harmonic transition-state theory on r2SCAN+rVV10//rev-vdW-DF2 predicts that the decomposition of *Ru(CH2CHCHCH2)(CO)3 to *Ru(CH2CHCHCH2)(CO)2 and *CO on CH2CHCHCH2-modified Ru(0001) (CH2CHCHCH2 coverage 1.9 nm⁻²) (1.59 nm² cell) (remark: the same calculation in rev-vdW-DF2 missed its lab check on clean surfaces' barriers; a ligand is bound by another atom than usual; may be too fast, as any rise to the separated fragments isn't counted) has a log10 of the forward rate constant in s⁻¹ (200 °C) of 6.7, a log10 of the forward rate constant in s⁻¹ (300 °C) of 7.9 and a log10 of the forward rate constant in s⁻¹ (400 °C) of 8.8.

harmonic transition-state theory on rev-vdW-DF2 predicts that the reaction Rh(cyclo[CH2CH2CHCHCH2CHCHCH])(acac)* → Rh(acac)* + cyclo[CH2CH2CHCHCH2CHCHCH]* on Rh(211) (acac: acetylacetonate) (remark: this method missed its lab check on barriers; an adsorbate's ring lies on the surface, and has nearly left its metal) has a log10 of the forward rate constant in s⁻¹ (200 °C) of 7.5, a log10 of the forward rate constant in s⁻¹ (300 °C) of 8.4 and a log10 of the forward rate constant in s⁻¹ (400 °C) of 9.1.

harmonic transition-state theory on optB88-vdW//rev-vdW-DF2 predicts that Ir(CH2CHCH2)2* → Ir(CH2CHCH2)(CH2CHCH)* + H* on Ir(111) (remark: the same calculation in rev-vdW-DF2 missed its lab check on barriers) has a log10 of the forward rate constant in s⁻¹ (200 °C) of 8.4, a log10 of the forward rate constant in s⁻¹ (300 °C) of 9.2, a log10 of the forward rate constant in s⁻¹ (400 °C) of 9.7 and a log10 of the backward rate constant in s⁻¹ (300 °C, per site at unit coverages) of 5.7.